Calculated properties

Compound	Symmetry	Case	Theory	Remark	Result	lab value
NiAs-type AlAs	P63/mmc	-	DFT-PBEsol	-	density 4.681 g/cm³; mean distance to the nearest neighbour 2.625 Å; lattice constant a 3.744 Å; lattice constant c 5.955 Å; shortest distance from Al to another atom 2.625 Å	AlAs (zincblende, F-43m): density = 3.74 g/cm³ (300 K)
HfSn3S6Se2	Cm, No. 8	with the lattice vectors of TiSn3S6Se2	DFT-PBEsol	-	calculated smallest direct gap 0.258 eV	-
moly disulfide (MoS2)	-	nanosheet	GFN1-xTB (tight binding)	-	mean in-plane Young's modulus of the sheet 78.82 N/m	-
Sc3La	Fm-3m, No. 225	-	PET-MAD-S 1.6 (machine-learned potential)	without LO-TO splitting	highest zone-center phonon frequency 169 cm⁻¹	-
GeBiSbTe4	-	nanosheet, uniaxial ΔL/L_0 = +4% along the in-plane direction orthogonal to a shortest lattice vector	HSE06@PBE	-	ionization potential 5.23 eV	-
Hg4SSe2Te	P3m1, No. 156	-	Stillinger-Weber (force field)	-	shear modulus (Hill average) 17.23 GPa; Young's modulus (Hill average) 46.45 GPa; elastic constant C11 72.55 GPa; elastic constant C12 39.95 GPa; elastic constant C13 37.72 GPa; elastic constant C33 82.24 GPa	-
HfMoO5	Pm, No. 6	+0.75% equibiaxial strain in (001)	DFT-PBEsol	-	longest distance from O to its first shell of neighbours 2.157 Å; strain normal to the (001) plane -0.328 %	-
rock-salt VO	Fm-3m	+3% biaxial strain in the (110) plane, other dimensions held	DFT (LDA)	-	density of states within about 0.4 eV of the Fermi level 0.860 states/eV per atom; largest spin moment on one atom 1.546 μB	-
Al5InWO12	P1, No. 1	+1% equibiaxial strain in (001)	DFT-PBE	-	volume 10.0 Å³ per atom	-
PbTe	Fm-3m	on the lattice of SnTe	DFT-PBEsol	-	mean distance to the nearest neighbour 3.142 Å; mean distance from the Pb site to its 6 nearest neighbours 3.142 Å	-
GeBi2Sb2S7	P3m1, No. 156	-	rVV10	without LO-TO splitting	highest zone-center phonon frequency 262 cm⁻¹	-
Pb3GaPO7	P6_3mc, No. 186	-	DFT (r2SCAN)	doubtful: it includes the strain energy of another functional's geometry	formation energy -1.74 eV per atom	-
Cd4SeTe3	P4/mmm, No. 123	-	PET-OMat-S (machine-learned potential)	-	volume 27.6 Å³ per atom	-
zinc-blende CdS	F-43m	+3% biaxial strain in the (111) plane, other dimensions held	DFT (LDA)	-	mean electron effective mass 0.08 electron masses	unstrained CdS (P63mc): electron mass = 0.21 m_e (average weighted mass)
Cs4CdPb3Br12	Im-3m, No. 229	+1.2% equibiaxial strain in (001)	HSE06@PBE	-	calculated smallest direct gap 3.024 eV	-
SnGeC14	P-4m2, No. 115	-1% equibiaxial strain in (001)	MACE-MPA-0 (machine-learned potential)	-	volume 7.3 Å³ per atom	-